{"formula": "cotunnite strontium fluoride", "case": "(001) surface plane, 14.8 Å film", "xc": "revPBE", "remark": "doubtful: it includes the strain energy of another functional's geometry", "surface formation energy [J/m²]": 0.38, "experiment": "SrF2 (fluorite, Fm-3m): surface energy = 0.26 J/m² (controlled cleavage)"}
{"formula": "strontium carbide-I", "case": "(110) surface plane, 11.6 Å film", "xc": "PBE", "surface formation energy [J/m²]": 0.34}
{"formula": "trigonal Ga2NAs", "sg": "No. 156", "case": "(11-20) surface plane, 5.4 Å film", "xc": "MACE-MPA-0 (machine-learned potential)", "surface formation energy [J/m²]": 0.36}
{"formula": "h-MgO", "sg": "P63/mmc", "case": "(0001) surface, 10.6 Å film", "xc": "PBE", "surface formation energy [J/m²]": 0.78, "experiment": "MgO (Fm-3m): mean surface energy = 1 J/m² (298 K, in vacuum or inert gas)"}
{"formula": "Pt2GeSi", "sg": "Pmma", "case": "(100) surface, 9.9 Å film", "xc": "PBE", "surface formation energy [J/m²]": 0.55}
{"formula": "tetragonal cupric oxide", "sg": "No. 131", "case": "(101) surface plane, 10.1 Å film", "xc": "PBEsol", "surface formation energy [J/m²]": 0.73}
{"formula": "ilmenite-type sodium niobate", "case": "(10-11) surface plane, 17.9 Å film", "xc": "WC", "remark": "doubtful: it includes the strain energy of another functional's geometry", "surface formation energy [J/m²]": 0.71}
{"formula": "monoclinic HfZrSe4", "sg": "No. 11", "case": "(010) surface plane, 7.9 Å film", "xc": "r2SCAN", "surface formation energy [J/m²]": 0.72}
{"formula": "L12 ZrIr3", "sg": "Pm-3m", "case": "(111) surface, 11.5 Å film", "xc": "PET-OMat-S (machine-learned potential)", "surface formation energy [J/m²]": 2.13}
{"formula": "trigonal Al2GaP2As", "sg": "No. 156", "case": "(11-20) surface plane, 5.9 Å film", "xc": "LDA", "surface formation energy [J/m²]": 1.03}
{"formula": "CuPt-ordered InAlP2", "sg": "R3m", "case": "(11-20) surface, 4.0 Å film", "xc": "MACE-MPA-0+D3(BJ) (machine-learned potential)", "surface formation energy [J/m²]": 0.79}
{"formula": "cubic CeSn3", "sg": "No. 221", "case": "(111) surface plane, 10.9 Å film", "xc": "PBE", "surface formation energy [J/m²]": 0.59}
{"formula": "monoclinic Na3In2CoO6", "sg": "No. 12", "case": "(010) surface plane, 14.1 Å film", "xc": "r2SCAN", "surface formation energy [J/m²]": 1.51}
{"formula": "trigonal Re2Cr", "sg": "No. 164", "case": "(0001) surface plane, 6.6 Å film", "xc": "PBEsol", "remark": "doubtful: it includes the strain energy of another functional's geometry", "surface formation energy [J/m²]": 2.57}
{"formula": "tetragonal Ga3AsSb2", "sg": "No. 119", "case": "(100) surface plane, 6.3 Å film", "xc": "r2SCAN", "surface formation energy [J/m²]": 0.62}
{"formula": "Ge2Sb2Te5", "sg": "Cm", "case": "(010) surface, 9.2 Å film", "xc": "PBEsol", "remark": "doubtful: it includes the strain energy of another functional's geometry", "surface formation energy [J/m²]": 0.31}
{"formula": "trigonal HfSiC2", "sg": "No. 156", "case": "(11-20) surface plane, 6.7 Å film", "xc": "PBEsol", "remark": "doubtful: it includes the strain energy of another functional's geometry", "surface formation energy [J/m²]": 1.70}
{"formula": "monoclinic HfZrMo2C4", "sg": "No. 12", "case": "(010) surface plane, 7.9 Å film", "xc": "PBE", "remark": "doubtful: it includes the strain energy of another functional's geometry", "surface formation energy [J/m²]": 2.89}
{"formula": "Ti2PBr", "sg": "P-6m2", "case": "(11-20) surface, 10.0 Å film", "xc": "SevenNet-l3i5 (machine-learned potential)", "surface formation energy [J/m²]": 0.89}
{"formula": "KAgSb2S4", "sg": "C2", "case": "(100) surface, 10.2 Å film", "xc": "PBE+D4", "remark": "doubtful: it includes the strain energy of another functional's geometry", "surface formation energy [J/m²]": 0.26}
{"formula": "rock-salt cesium chloride", "case": "(001) surface plane, 3.4 Å film", "xc": "r²SCAN+D3(BJ)", "surface formation energy [J/m²]": 0.15}
{"formula": "hexagonal ReRu3", "sg": "No. 194", "case": "(0001) surface plane, 6.5 Å film", "xc": "SevenNet-0 (machine-learned potential)", "surface formation energy [J/m²]": 2.65}
{"formula": "trigonal Zn3SSeTe", "sg": "No. 156", "case": "(11-20) surface plane, 6.1 Å film", "xc": "PBE", "surface formation energy [J/m²]": 0.27}
{"formula": "CdHgBe2S4", "sg": "P3m1", "case": "(11-20) surface, 3.7 Å film", "xc": "r²SCAN+SOC", "remark": "doubtful: it includes the strain energy of another functional's geometry", "surface formation energy [J/m²]": 0.15}